We ran GGA-PBEsol on N substituting for O (next to 1 Si) in W2GeSiO8 [Cmmm] (12.5% N) and found that its DOS within ~0.4 eV of E_F is 0.188 states/eV per atom.